Calculated properties

Compound; Space group; Method; Remark; Alloy formation enthalpy from the Pm parent compounds GaAlP2 and GaInP2 [meV per atom]
ordered Ga0.5Al0.25In0.25P; Pm; PBE; doubtful: it includes the strain energy of another functional's geometry; 10.87